Simulation summary

r2SCAN+rVV10 predicts that t-ZrO2(101) grown on YVO4(100) has a work of separation of 1.25 J/m², a shortest distance across of 2.10 Å and an interface dipole of -0.34 eV.

r2SCAN+rVV10 predicts that ZrRu(100) grown on LiGa(100) has a work of separation of 3.30 J/m², a shortest distance across of 2.48 Å and a contact potential of 0.27 eV.

r2SCAN+rVV10 predicts that HfSiS(001) grown on TaS2(0001) has a work of separation of 0.38 J/m², a shortest distance across of 3.24 Å and a contact potential of -1.38 eV.

r2SCAN+rVV10 predicts that rhombohedral BaTiO3(11-20) grown on SrTa2O6(100) has a work of separation of 2.46 J/m², a shortest distance across of 2.13 Å and an interface dipole of -0.17 eV.

r2SCAN+rVV10 gives Zr3Ge(110) grown on HfRu(110) a work of separation of 3.84 J/m², a shortest distance across of 2.52 Å and a contact potential of -0.70 eV.

r2SCAN+rVV10 gives F-43m AlSb(110) on I-42d ZnGeP2(110) a work of separation of 1.06 J/m², a shortest distance across of 2.36 Å and an interface dipole of -0.50 eV.

r2SCAN+rVV10 gives Cu3Sn(100) grown on SnO2(101) (remark: this method failed a lab check: work of separation) a work of separation of 1.73 J/m².

r2SCAN+rVV10 predicts that the B-terminated AlB2(0001)/Ag(001) interface has a work of separation of 2.17 J/m², a work of adhesion (at most twice the metal's surface energy) of 2.17 J/m², a contact angle of 47 degrees and a spacing of 2.13 Å.

r2SCAN+rVV10 predicts that TaRu(111) grown on Au2O3(110) (remark: this method failed a lab check: work of separation) has a work of separation of 8.46 J/m².

r2SCAN+rVV10 gives P63/mmc Nb2GaC(0001) on Pnma YScO3(110) (remark: this method failed a lab check: work of separation) a work of separation of 2.16 J/m².

r2SCAN+rVV10 predicts that InN(10-10) grown on GeS(100) has a work of separation of 1.21 J/m², a shortest distance across of 1.92 Å and an interface dipole of -0.21 eV.

r2SCAN+rVV10 predicts that the quartz-structured SiO2(0001)/Pt(111) interface (remark: this method failed a lab check: a work of adhesion's change between two substrates) has a work of separation of 0.40 J/m², a work of adhesion (at most twice the metal's surface energy) of 0.40 J/m² and a contact angle of 144 degrees.

r2SCAN+rVV10 predicts that BaMg2As2(0001) grown on NiF2(100) has a work of separation of 0.81 J/m², a shortest distance across of 1.95 Å and an interface dipole of -1.59 eV.

r2SCAN+rVV10 gives BP(110) grown on HfS2(0001) a work of separation of 0.29 J/m², a shortest distance across of 3.46 Å and an interface dipole of 0.04 eV.

r2SCAN+rVV10 predicts that Ga2AsP(100) [zincblende (110)] grown on ZnGeP2(110) has a work of separation of 2.06 J/m², a shortest distance across of 2.32 Å and an interface dipole of -0.15 eV.

r2SCAN+rVV10 predicts that Ru5Si3(010) grown on CaF2(110) (remark: this method failed a lab check: work of separation) has a work of separation of 1.05 J/m².

r2SCAN+rVV10 gives NbIr(100) grown on GaP(110) (remark: this method failed a lab check: work of separation) a work of separation of 3.13 J/m².

r2SCAN+rVV10 predicts that R-3m Bi3Se4(0001) on Pnma GeS(100) (remark: this method failed a lab check: work of separation) has a work of separation of 0.29 J/m².

r2SCAN+rVV10 predicts that CdGeAs2(110) grown on AlAs(110) has a work of separation of 1.58 J/m², a shortest distance across of 2.41 Å and an interface dipole of -0.08 eV.

r2SCAN+rVV10 predicts that TaNi3(010) grown on Mo(110) has a work of separation of 5.12 J/m², a shortest distance across of 2.30 Å and a contact potential of 0.08 eV.

r2SCAN+rVV10 predicts that Sr3P4(010) grown on Ba4Sb2O(001) has a work of separation of 0.58 J/m², a shortest distance across of 3.12 Å and an interface dipole of 0.11 eV.

r2SCAN+rVV10 predicts that Pm-3m PdCu3(100) on Fd-3m Y2Ti2O7(100) (remark: this method failed a lab check: work of separation) has a work of separation of 0.88 J/m².

r2SCAN+rVV10 predicts that P-3m1 SnS2(0001) on Fm-3m CaF2(111) has a work of separation of 0.35 J/m², a shortest distance across of 3.22 Å and an interface dipole of -0.29 eV.

r2SCAN+rVV10 predicts that WP2(010) grown on ZrS(001) has a work of separation of 0.98 J/m², a shortest distance across of 2.55 Å and a contact potential of 1.71 eV.

r2SCAN+rVV10 predicts that Cu(111) on Ca-ended CaSnO3(010) (orthorhombic perovskite structure) (remark: this method failed a lab check: a work of adhesion's change between two substrates) has a work of separation of 0.90 J/m², a work of adhesion (at most twice the metal's surface energy) of 0.90 J/m² and a contact angle of 121 degrees.

r2SCAN+rVV10 gives NdOCl(001) grown on BiOF(001) a work of separation of 0.52 J/m², a shortest distance across of 2.45 Å and an interface dipole of 1.42 eV.

r2SCAN+rVV10 gives Pm-3n V3Sb(110) on P-4m2 Ga2AsP(100) [zincblende (110)] (remark: this method failed a lab check: work of separation) a work of separation of 3.88 J/m².

r2SCAN+rVV10 gives Cs2TeCl6(110) grown on RbO(001) a work of separation of 0.30 J/m², a shortest distance across of 3.12 Å and an interface dipole of 3.75 eV.

r2SCAN+rVV10 gives Fm-3m VH2(110) on I4/mmm Sr2ZnN2(001) (remark: this method failed a lab check: work of separation) a work of separation of 1.58 J/m².

r2SCAN+rVV10 gives Pd3B(001) grown on Sb2S3(100) (remark: this method failed a lab check: work of separation) a work of separation of 0.99 J/m².

r2SCAN+rVV10 predicts that P4/mmm MnPt(101) on P63/mmc Re(0001) has a work of separation of 4.66 J/m², a shortest distance across of 2.79 Å and a contact potential of -0.08 eV.

r2SCAN+rVV10 predicts that the YF3(010)/Zr(0001) interface (remark: this method failed a lab check: a work of adhesion's change between two substrates) has a work of separation of 0.84 J/m², a work of adhesion (at most twice the metal's surface energy) of 0.84 J/m² and a contact angle of 125 degrees.